Simulation summary

| formula | symmetry | system | functional | adsorption energy E_ads of CO calculated with the HSE06 hybrid functional [eV] |
|---|---|---|---|---|
| (001) AgTiTaO5 surface | C2/m, no. 12 | slab: large | the study of adsorption in HSE06 (starting from r2SCAN's structures) | -0.23 |
| (110) CaCuSbS3 surface | Pmn21, no. 31 | slab: large | the study of adsorption in HSE06 (starting from r2SCAN+rVV10's structures) | -0.54 |
| KInO2 | R-3m | (10-14) surface | the study of adsorption in HSE06 (starting from r2SCAN's structures) | -0.61 |
| Ca2Fe2N3 | C2/m | (001) surface | the study of adsorption in HSE06 (starting from r2SCAN's structures) | -1.68 |
| (100) Cu2CdSnSe2S2 surface | C2, no. 5 | - | the study of adsorption in HSE06 (starting from r2SCAN's structures) | -0.36 |
| (26-1) Na8Th3ZrTe12 surface | C2, no. 5 | slab: large | the study of adsorption in HSE06 (starting from r2SCAN's structures) | -0.70 |
| (11-20) zinc telluride surface | P63mc, no. 186 | slab: large | the study of adsorption in HSE06 (starting from r2SCAN+rVV10's structures) | -0.19 |
| (110) zinc-blende beryllium telluride surface | - | - | the study of adsorption in HSE06 (starting from r2SCAN's structures) | -0.71 |